{"formula": "silicon", "case": "Fe interstitial, charge state 0, S = 1, approximately Td symmetry", "xc": "DD-PBE0 on HSE06 geometries", "spin population summed over all Fe atoms [electrons]": 2.06, "spin population summed over all Si atoms [electrons]": -0.06}